* germanium dangling bond with two O back-bonds and one Ge back-bond near the GeO₂/Ge(001) interface (model no. 2), 1.1 Å into the amorphous GeO2 from interface 1, total charge 0, reaction: Ge-H + H2O → Ge-OH + H2: HISS (remark: one path at one site in one model; an end point may not be fully relaxed; the path dips below its end; not checked against measurements) energy of the final state relative to the neutral passivated site alone and H2O in the gas 0.42 eV
* (110) facet of MgF₂, reaction Mg* + THF(g) → Mg(THF)* at a top Mg atom (originally bonded to 5 F), 1.58 nm² supercell: ωB97M-V//r2SCAN+rVV10 (remark: not checked against measurements) reaction energy of the ligand's uptake -1.43 eV
* Ti₂AlN in P6₃/mmc, Mg diffusion via vacancies, substituting for Al, as a complex with a vacant Al site: optB86b-vdW on r2SCAN geometries (remark: the same calculation in r2SCAN missed its lab check) activation energy of diffusion at a fixed vacancy concentration 0.79 eV
* alpha-cristobalite SiO₂ (101) surface carrying 4.9 × 10¹⁴ single silanols/cm², band of the bend of OH bonded to Si (mixed with the skeletal bend at CH bonded to two C and Hf; the lower in wavenumber of 2 such; one mode per cell) at the reacting site after the step O-H* + Hf(MeCp)2Me(OMe) → O-Hf(MeCp)2(OMe)* + CH4, 1.6 nm² surface cell: r2SCAN+rVV10 (remark: the product may have lower forms) share of the named motion in the band 34 %
* hafnon (HfSiO₄), Ti-H pair (Ti_Hf–Hᵢ), ground-state configuration in each charge state: r²SCAN (remark: not checked against measurements) transition level above valence band (+1/0) 2.93 eV, pressure coefficient of the transition level's height above the valence band (+1/0) 26 meV/GPa, pressure coefficient of the transition level's depth below the conduction band (+1/0) -2 meV/GPa
* reaction Ru(CO)4* → Ru(CO)3* + CO* on Ru/Si-terminated CsCl-type RuSi(110) precovered with 4.1 I per nm², supercell area of 0.97 nm²: optB88-vdW//rev-vdW-DF2 (remark: the same calculation in rev-vdW-DF2 missed its lab check on clean surfaces' barriers; the saddle has no imaginary mode on a rigid slab; the saddle is mainly another motion than the bond's breaking; the clean surface's value is doubtful) energy of the transition state less that on the clean surface, both relative to the gas 1.04 eV
* AlN, Hf-for-Al substitution, charge 0, spin 1/2, about Cs symmetry, nucleus: Al with 4 N at 1.87 to 1.90 Å, 5.33 Å from the atom with the most spin, mean of 2 alike: PBEsol on HSE06 geometries quadrupole coupling eQVzz/h of ²⁷Al 2.07 MHz, net spin on the atom (in its Voronoi cell) 0.009 electrons
* splitting of surface-bound SiN(CH₃)₂ into surface-bound N(CH₃)₂ and one silicon adatom on the cobalt/silicon-terminated (110) face of CoSi₂: rev-vdW-DF2 (remark: not checked against measurements) reaction energy (each species adsorbed separately) 0.08 eV
* cleavage of the Ti–O bond by aqueous HF₂⁻ in the Ti(OH)₃-OTi(OH)₃ cluster model of TiO₂, 6 additional explicit water molecules, 1 M etchant, pathway in which the metal first binds the incoming group: LC-ωPBE-D3(BJ)/SMD//B3LYP-D4 (remark: this method missed its lab check; the change with temperature is unreliable; a lower path may exist; the metal has fewer neighbors than in many solids, so may react far more easily than its film; the metal may hold too few waters; ωB97M-V's barriers on metals are below measured ones; forms with a further bridge, which can be much lower, were left out) log10 of the Eyring rate per bond in s⁻¹ (80 °C, 1 mol/L of etchant) 8.4
* InGaZnO4 in P2/m, Tc on Ga's site, Ga and Zn ordered in rows, charge 0, spin 2, about Cs symmetry, nucleus: O with 1 Ga at 1.84 Å, 1 Zn at 1.99 Å and 1 Tc at 2.03 Å, 2.03 Å from the atom with the most spin, mean of 2 alike: HSE net p spin on the atom (in its PAW sphere) 0.071 electrons
* amorphous indium-zinc oxide (1:2 In:Zn), O atom (bonded to 3 In; 3.57 Å from the defect) at an O vacancy (charge +2; the missing O was bonded to 3 In and 1 Zn; nearest metals In at 2.2 Å, Zn at 2.2 Å, In at 2.5 Å, In at 2.5 Å and Zn at 3.2 Å): r²SCAN (remark: such values missed their lab check; a learned potential made the glass; includes a lasting rearrangement of the glass) quadrupole coupling C_Q of ¹⁷O 4.94 MHz, field-gradient asymmetry η 0.68
* acetylacetone (enol) adsorbed on GaN(0001), with three Cl for every four top Ga atoms, non-dissociative adsorption, θ = 0.95 nm⁻²: RPBE-D3//r2SCAN+rVV10 (remark: not checked against measurements; the slab has an unscreened polarization field) adsorption energy (negative if bound) -0.44 eV